B2CoIr2Sc [Cccm], under biaxial strain of -1% in the (010) plane | GAM | V/N: 11.8 Å3/atom
niobium germanium carbide MAX phase, lattice parameters set to Nb2AuC values | HSE06 | DOS within ~0.2 eV of EF: 0.402 states/eV per atom
VZn3 [Cmcm] | SevenNet-0 (machine-learned potential) (remark: without LO-TO splitting) | top zone-centre optical mode: 204 cm^-1
CsZnI3 [Cmc21], at 6 GPa | PBEsol | V/N: 32.0 Å3/atom
defect stannite zinc selenogallate | r2SCAN | average high-frequency dielectric constant: 6.829 | directionally averaged long-wavelength refractive index: 2.613
BaGa2Pd2Sc [P-3m1], lattice parameters set to BaYPd2Ga2 values | SCAN+rVV10 | DOS within ~0.2 eV of EF: 0.758 states/eV per atom
SrNi2Si2N [I4/mmm], +2% uniaxial strain along [100] | MACE-MPA-0 (machine-learned potential) | energy relative to the unstrained structure: 2.010 meV/atom | stress along the uniaxial loading direction (positive for tension): 2.187 GPa
Rh2TiY [P4/mmm] | vdW-DF-cx | V/N: 16.9 Å3/atom
GeN2OSi [P1] | r2SCAN (remark: without LO-TO splitting) | top zone-centre optical mode: 963 cm^-1
α-elemental nitrogen [Pa-3], pressure: 3 GPa | LDA | V/N: 13.9 Å3/atom
Bi2O6Sr [P-31m], under biaxial strain of +4.5% in the (10-10) plane | PET-MAD-S 1.6 (machine-learned potential) (remark: without LO-TO splitting) | top zone-centre optical mode: 553 cm^-1
AuGeSb [P213] | HISS | computed band gap: 0.00 eV